r2SCAN+D3(BJ)+SOC run on K2LaSbTe3S in Pm finished: atomic volume = 34.8 Å^3/atom
r²SCAN run on Co4 Rh4 W1 in Cm finished: magnetization M = 0.99 μB per atom
PET-OMAD-S (machine-learned potential) run on La4 N5 Zr1 in I4/m finished: polycrystalline shear modulus in the Voigt-Reuss-Hill approximation = 33.55 GPa, Young's modulus (Voigt–Reuss–Hill average) = 93.35 GPa, elastic stiffness coefficient c11 = 175.8 GPa, elastic stiffness coefficient c12 = 127.3 GPa, elastic stiffness coefficient c13 = 122.5 GPa, elastic stiffness coefficient c33 = 189.3 GPa
PBEsol run on Cr1 Fe1 Ta2 in P4_2/mmc finished: atomic volume = 14.0 Å^3/atom